Compound & measured & Functional & Result \\
\hline
cubic elpasolite Cs$_{2}$F$_{6}$KMn & - & PBE0 & magnetization M 0.40 μB per atom \\
cubic perovskite BaO$_{3}$Ti & Young's modulus = 120 GPa (cubic, ceramic, above Tc), C11 = 214 GPa (cubic), C12 = 140 GPa (cubic); BaO3Ti (P4mm): Poisson's ratio = 0.3 (ceramic, poled, 5.55 g/cm3); BaO3Ti (tetragonal, P4mm): shear modulus = 67 GPa (polycrystal, 293 K, isotropic average from single-crystal data) & DFT-PBE & shear modulus of a randomly oriented polycrystal 106 GPa; aggregate Young's modulus 262 GPa; polycrystalline Poisson's ratio ν 0.232; elastic stiffness coefficient c$_{11}$ 282 GPa; elastic stiffness coefficient c$_{12}$ 103 GPa; elastic stiffness coefficient c$_{13}$ 103 GPa \\